First-principles data

| Compound | Symmetry | System | Method | Remark | E_f [eV atom⁻¹] | experimental value |
|---|---|---|---|---|---|---|
| Nb1 P1 | P63/mmc | starting from the NiAs-type structure | DFT-PBE | doubtful: it includes the strain energy of another functional's geometry | -0.97 | - |
| Si1 Ta2 | I4/mcm | - | SevenNet-0 (machine-learned potential) | - | -0.59 | formation enthalpy -126.4 kJ/mol (tetragonal) |
| Bi3 Se1 Te2 | P3m1 | - | DFT (LDA) | doubtful: it includes the strain energy of another functional's geometry | -0.21 | - |
| Cl1 Sb1 Si1 | P3m1 | - | rev-vdW-DF2 | - | -0.03 | - |